First-principles data

- CoNiSi4 in P4/mmm, neutral Ni vacancy (V_Ni), relative to the pure elements, supercell of 24 atoms: PET-OMat-S (machine-learned potential) formation energy 2.7 eV
- NaH in I4/mmm, neutral native H interstitial (H_i), biaxially strained by +0.5% in the (001) plane, supercell of 32 atoms, hydrogen-rich: PBEsol formation energy 1.8 eV
- ordered Zr0.25Ti0.75O2 in C222, neutral native Ti interstitial (Ti_i), relative to the pure elements, supercell of 36 atoms: PBE formation energy -0.4 eV
- Nb2W2Se5Te3 in P3m1, neutral Te-on-Nb antisite (Te_Nb) (next to 3 Se and 3 Te), relative to the pure elements, supercell of 36 atoms: PET-OMAD-S (machine-learned potential) (remark: doubtful: it includes the strain energy of another functional's geometry) formation energy 3.4 eV
- ordered Ge0.25Si0.75 in P3m1, neutral Ge vacancy (V_Ge), biaxially strained by -1.5% in the (0001) plane, supercell of 36 atoms, silicon-rich: r²SCAN (remark: doubtful: it includes the strain energy of another functional's geometry) formation energy 4.0 eV
- SnSiC2 in P3m1, neutral C interstitial, 36-atom cell, from the pure elements: AM05 (remark: doubtful: it includes the strain energy of another functional's geometry) formation energy 3.7 eV
- W3MoS4Te4 in Pm, neutral H in an interstitial position (H_i), relative to the pure elements, supercell of 24 atoms: PBE+D3(BJ) formation energy 0.7 eV
- WMoP2Cl2 in P3m1, neutral W vacancy (V_W), relative to the pure elements, supercell of 24 atoms: PBE+D3(BJ) formation energy 2.1 eV
- ZrTi2N3 in P-3m1, neutral Zr vacancy (V_Zr), relative to the pure elements, supercell of 24 atoms: WC (remark: doubtful: it includes the strain energy of another functional's geometry) formation energy 3.4 eV
- RbZn4As3 in P4/mmm, neutral As-on-Zn antisite (As_Zn), relative to the pure elements, supercell of 32 atoms: PBEsol formation energy 1.6 eV
- W2C in P-31m, neutral H interstitial, 27-atom cell, W-rich: SCAN (remark: doubtful: it includes the strain energy of another functional's geometry) formation energy 0.6 eV
- ordered Cd0.2Zn0.8O in Cm, neutral O vacancy (V_O) (site 4 of 5), relative to the pure elements, supercell of 30 atoms: LDA (remark: doubtful: it includes the strain energy of another functional's geometry) formation energy 4.8 eV
- KRbAu2 in Fm-3m, neutral Rb vacancy, 32-atom cell, from the pure elements: SevenNet-l3i5 (machine-learned potential) formation energy 1.2 eV
- Nb4C2PS in P-6m2, neutral C vacancy (V_C), biaxially strained by +2.4% in the (0001) plane, supercell of 32 atoms, pure-element chemical potentials: PBE formation energy 1.4 eV
- Ge7C in P-43m, neutral C vacancy (V_C), C-rich environment, 32 atoms per supercell: BLYP (remark: doubtful: it includes the strain energy of another functional's geometry) formation energy -0.6 eV
- cinnabar HgTe, neutral F in an interstitial position (F_i), biaxially strained by +2.25% in the (0001) plane, supercell of 24 atoms, tellurium-rich: PBEsol formation energy -1.5 eV
- Fe2Ni3Zn in Pmmm, neutral Fe-on-Ni antisite (Fe_Ni) (next to 4 Fe, 4 Ni and 4 Zn), relative to the pure elements, supercell of 36 atoms: r2SCAN+rVV10 (remark: doubtful: it includes the strain energy of another functional's geometry) formation energy 0.5 eV
- Cd2Zn3S3Te2 in R3m, neutral Zn vacancy (V_Zn) (site 2 of 3), relative to the pure elements, supercell of 30 atoms: r²SCAN formation energy 3.5 eV
- Ga4Al2N3P3 in P3m1, neutral P vacancy (V_P) (site 3 of 3), relative to the pure elements, supercell of 36 atoms: PBE+D3 (remark: doubtful: it includes the strain energy of another functional's geometry) formation energy 1.9 eV
- BiIr2NbS8, neutral S vacancy (site 5 of 8) in a sheet, 36-atom cell, from the pure elements: PBEsol formation energy 0.9 eV
- HfTe2 in P-3m1, neutral Hf vacancy (V_Hf), Hf-rich environment, 27 atoms per supercell: PET-OMat-S (machine-learned potential) (remark: doubtful: it includes the strain energy of another functional's geometry) formation energy 3.9 eV
- HfTi2N3 in I4/mmm, neutral N vacancy (V_N) (next to 4 Hf and 2 Ti), relative to the pure elements, supercell of 30 atoms: PBEsol formation energy 3.5 eV
- Hf2Ti2CN3 in R-3m, neutral N vacancy (V_N) (next to 3 Hf and 3 Ti), relative to the pure elements, supercell of 32 atoms: PBEsol formation energy 3.2 eV
- WMo3S7Se in P3m1, neutral S-on-W antisite (S_W), relative to the pure elements, supercell of 48 atoms: PBE+D3(BJ) formation energy 5.6 eV